PBE+D3(BJ) gives a 2D form of CoFeO4 (P2/m, No. 10) (2-layer slab) a cleavage energy of 0.3 J/m2.

HSE06@PBE gives a 2D form of aluminum nitride an ionization energy of 6.2 eV.

B3LYP+D4 predicts that a neutral vacant oxygen site (Va_O) in Ca2Sr2Sb2O (Imm2, No. 44) (35-atom simulation cell) has a theoretical gap between filled and empty levels of 1.180 eV.

PBE+D3(BJ) gives a (10-10)-oriented surface of wurtzite cadmium selenide (P63mc, No. 186) (18.6 Å thick film) an ionization energy of 5.7 eV. In the lab, CdSe (wurtzite, P63mc) shows an ionisation energy of 6.5 eV.

DFT-r2SCAN predicts that a (100)-oriented surface of Al3PAs2 (I-4m2, No. 119) (7.9 Å thick film) (remark: doubtful: it includes the strain energy of another functional's geometry) has a surface energy of 0.9 J/m2.

WC gives hafnium incorporated on the titanium sublattice (Hf_Ti) (14-fold site) in Ga4Ti5 (P63/mcm, No. 193) (10% Hf-doped) a density of states within about 0.4 eV of the Fermi level of 1.028 states/eV per atom.

MACE-MPA-0 (machine-learned potential) gives ordered PdGe0.5Si0.5 (Pmn21, No. 31) a bulk modulus of 124 GPa.

PET-OMat-S (machine-learned potential) predicts that a (001)-oriented surface of dicobalt carbide (Pnnm, No. 58) (5.7 Å thick film) has a surface energy of 2.5 J/m2.

LDA (VWN) gives chromium(III) oxychloride (Pmmn, No. 59) a net magnetic moment of 1.0 μB/atom.

DFT-PBE predicts that the (11-20) surface of AlInO3 (R3c) (7.8 Å film) has a theoretical band gap of 1.7 eV.

SevenNet-l3i5 (machine-learned potential) predicts that a (11-20)-oriented surface of TaSiC2 (P3m1, No. 156) (8.0 Å thick film) has a surface energy of 1.7 J/m2.

LAK gives Ti4Zr3N7 (Immm, No. 71) a density of states within about 0.4 eV of the Fermi level of 0.393 states/eV per atom.